DFT results

At the DFT-LDA level, L12 PtNi3 shows a total magnetic moment per atom of 0.5 Bohr magnetons per atom. Experiment gives PtNi3 (Pm-3m) a saturation moment per atom of 0.415 μB (Cu3Au type, 0 K, ordered state).
According to SevenNet-0 (machine-learned potential), rhombohedral MgGaScO4 (No. 160) has a bulk modulus B_0 of 149 GPa.